DFT results

Crystal	Symmetry	System	Method	Remark	Result
rhombohedral CdHgSeTe	R3m	+3% biaxial strain in the (0001) plane	PBE+D3(BJ)	-	energy relative to the unstrained cell 12.62 meV/atom; mean in-plane stress, positive in tension 2.050 GPa
rhombohedral MoSTe	R3m	-1.6% biaxial strain in the (0001) plane	r2SCAN+D3(BJ)	-	energy relative to the unstrained cell 7.636 meV/atom; mean in-plane stress, positive in tension -3.553 GPa
rhombohedral Ga$_2$Al$_3$P$_3$As$_2$	R3m	+1.5% biaxial strain in the (0001) plane	GFN1-xTB (tight binding)	-	energy relative to the unstrained cell 4.235 meV/atom; mean in-plane stress, positive in tension 2.000 GPa
orthorhombic LiCuB$_2$C$_2$	Imm2	-0.8% uniaxial strain along [001]	PET-OMAD-S (machine-learned potential)	-	energy relative to the unstrained cell 0.711 meV/atom; uniaxial stress, positive in tension -3.391 GPa
alpha-titanium	-	+0.5% biaxial strain in the (0001) plane	PET-MAD-S 1.6 (machine-learned potential)	-	energy relative to the unstrained cell 0.558 meV/atom; mean in-plane stress, positive in tension 1.023 GPa
rhombohedral Cd$_2$Zn$_3$S$_5$	R3m	-3% biaxial strain in the (11-20) plane, other dimensions held	Stillinger-Weber (force field)	-	energy relative to the unstrained cell 25.85 meV/atom; mean in-plane stress, positive in tension -6.882 GPa
monoclinic GeSi$_2$N$_4$	Pm	-3% uniaxial strain along [001], other dimensions held	PET-OMAD-S+D3(BJ) (machine-learned potential)	-	energy relative to the unstrained cell 10.62 meV/atom; uniaxial stress, positive in tension -10.23 GPa
rhombohedral Ti$_3$HfCP$_3$	R3m	-3% uniaxial strain along [0001]	PET-OMat-S (machine-learned potential)	-	energy relative to the unstrained cell 7.115 meV/atom; uniaxial stress, positive in tension -4.966 GPa
orthorhombic W$_2$MoO$_9$	Cmmm	+2.25% biaxial strain in the (001) plane	PBE	doubtful	energy relative to the unstrained cell 19.48 meV/atom
rhombohedral BaFe$_2$HfO$_6$	R3	-1% biaxial strain in the (10-10) plane	SevenNet-l3i5 (machine-learned potential)	-	energy relative to the unstrained cell 1.533 meV/atom; mean in-plane stress, positive in tension -1.985 GPa
monoclinic KAu$_3$S$_2$	C2/m	-0.75% biaxial strain in the (001) plane	PET-MAD-S 1.6+D3(BJ) (machine-learned potential)	doubtful: it relaxed to a cell whose proportions differ from the given one's by over 8%	energy relative to the unstrained cell 0.309 meV/atom; mean in-plane stress, positive in tension -0.224 GPa
orthorhombic Ta$_2$VC$_3$	Immm	+0.75% biaxial strain in the (100) plane	PET-OMat-S (machine-learned potential)	-	energy relative to the unstrained cell 2.204 meV/atom; mean in-plane stress, positive in tension 4.348 GPa